Experimentally, the (10-10) surface of ZnO (P63mc) has an electron affinity of 4.6 eV (single crystal, (10-10) face, sputtered and annealed, extrapolated to time zero after annealing, ARUPS). PW91 predicts that the (10-10) surface of wurtzite ZnO (P63mc) (5.6 Å film) has an E$_{vac}$ − E$_{CBM}$ of 4.52 eV. PBEsol predicts that the (010) orthorhombic ordered Mg$_{0.5}$Zn$_{0.5}$O surface (Pmc2$_1$) (11.2 Å thick) has an E$_{vac}$ − E$_{CBM}$ of 3.44 eV. HSE06@PBE gives the (010) orthorhombic NaAlO$_2$ surface (Pna2$_1$) (3.5 Å thick) an E$_{vac}$ − E$_{CBM}$ of 2.47 eV. PBE predicts that the (11$\bar{2}$0) rhombohedral AgInSTe surface (R3m) (4.0 Å thick) has an E$_{vac}$ − E$_{CBM}$ of 3.23 eV. In experiments on GaSe (phase not stated), the electron affinity is 3.35 eV. PBE+D3(BJ) predicts that a 2D form of 3R-GaSe (1 layer thick) has an E$_{vac}$ − E$_{CBM}$ of 3.80 eV. Experimentally, Al2O3 (phase not stated) has an electron affinity of 1.35 eV. vdW-DF-cx gives the (110) theta-Al$_2$O$_3$ surface (11.4 Å thick) an E$_{vac}$ − E$_{CBM}$ of 3.41 eV. HSE06 gives a 2D form of α-Bi$_2$Se$_3$ (2 ML) an E$_{vac}$ − E$_{CBM}$ of 4.98 eV. PBE gives the (11$\bar{2}$0) hexagonal LaAgO$_2$ surface (P6$_3$/mmc) (3.8 Å thick) an E$_{vac}$ − E$_{CBM}$ of 1.99 eV. HSE06@PBE predicts that the (100) tetragonal SnSi$_2$Ge$_3$ surface (I$\bar{4}$m2) (H-passivated thin film, t = 4.0 Å) has an E$_{vac}$ − E$_{CBM}$ of 2.90 eV. HSE03 gives the (100) orthorhombic GaAl$_2$AsSb$_2$ surface (Imm2) (8.5 Å thick) an E$_{vac}$ − E$_{CBM}$ of 3.95 eV. PBE gives a sheet of GaTe an E$_{vac}$ − E$_{CBM}$ of 3.62 eV. PBEsol+D3 gives the (11$\bar{2}$0) trigonal ordered In$_{0.5}$Ga$_{0.5}$P surface (P3m1) (4.0 Å thick) an E$_{vac}$ − E$_{CBM}$ of 3.82 eV. HSE06@PBE predicts that the (11-20) surface of Ag2ClBr (R-3m) (3.9 Å film) has an E$_{vac}$ − E$_{CBM}$ of 4.06 eV. LDA gives the (11-20) surface of LiBiO3 (R-3c) (5.4 Å film) an E$_{vac}$ − E$_{CBM}$ of 6.81 eV. PBE predicts that the (11$\bar{2}$0) trigonal In$_2$NP surface (P3m1) (7.8 Å thick) has an E$_{vac}$ − E$_{CBM}$ of 4.61 eV. r²SCAN predicts that the (110) chalcopyrite CdGeAs$_2$ surface (I$\bar{4}$2d) (6.3 Å thick) has an E$_{vac}$ − E$_{CBM}$ of 4.67 eV.